- Ca2AuGa (space group P4/mmm), (110) surface, 10.1 Å film: PBEsol surface energy 0.72 J/m2
- LaZr2Ga2 (space group I4/mmm, tetragonal), neutral antisite Ga on the Zr sublattice (Ga_Zr), relative to the pure elements, supercell of 25 atoms: PBEsol formation energy -0.46 eV
- BaCu2Si (space group Pmmn, orthorhombic), (100) face, thickness t = 6.2 Å: r2SCAN+SOC (remark: doubtful: it includes the strain energy of another functional's geometry) surface energy 0.90 J/m2
- BaIr2In5 (space group Immm, orthorhombic), (010) face, thickness t = 11.8 Å: PET-MAD-S 1.6 (machine-learned potential) surface energy 0.86 J/m2
- In3GaAl4N8 (space group P3m1, trigonal): HSE06 calculated widest gap near the Fermi level 1.447 eV, calculated gap between filled and empty levels 1.447 eV
- Sc2Ru4GaAl (space group P4/mmm, tetragonal): HSEsol density of states within about 0.4 eV of the Fermi level 0.730 states/eV per atom
- MgCd3HgTe5 (space group Cm, monoclinic), (010) face, thickness t = 6.9 Å: r²SCAN electron affinity 3.64 eV
- In7GaAs6Sb2 (space group Pm, monoclinic), Sn-for-In substitution (Sn_In) (site 6 of 7), 1 in every 14 substituted: r2SCAN+rVV10+SOC (remark: doubtful: it includes the strain energy of another functional's geometry) substitution energy 1.00 eV
- CaLa2YIn8 (space group R3m, rhombohedral): mBEEF density of states within about 0.4 eV of the Fermi level 0.567 states/eV per atom
- SnTeS4 (space group C2/m, monoclinic), sheet, 5-layer slab: SG4 (remark: doubtful: the cell may not be fully relaxed) electron affinity 5.05 eV
- Sc4InAl (space group P-6m2, hexagonal): MACE-MPA-0 (machine-learned potential) lowest optical phonon at the zone centre (negative if imaginary) 82.27 cm⁻¹
- Al3AsSb2 (space group I-4m2, tetragonal), (100) face, thickness t = 8.5 Å: HISS electron affinity 4.01 eV
- TiHf2NbO8 (space group Cmmm), (010) surface, 10.2 Å film: PBEsol density of states within about 0.2 eV of the Fermi level 0.313 states/eV per atom, spin polarisation near the Fermi level 25.33 %, largest spin moment on one atom 0.346 μB
- CsMgBi (space group P4/nmm, tetragonal), (100) face, thickness t = 7.5 Å: PBEsol electron affinity 2.86 eV
- Co2Te2ClBr (space group Pmm2): LDA largest spin moment on one atom 0.001 μB
- Yb2MnSe4 (space group I4_1/amd, tetragonal), Cr-for-Mn substitution (Cr_Mn), 1 in every 4 substituted: MS-B86bl (remark: 4f moments left out) density of states within about 0.4 eV of the Fermi level 0.134 states/eV per atom, spin polarisation near the Fermi level 98.21 %, net spin moment of the cell 19 μB, largest spin moment on one atom 4.335 μB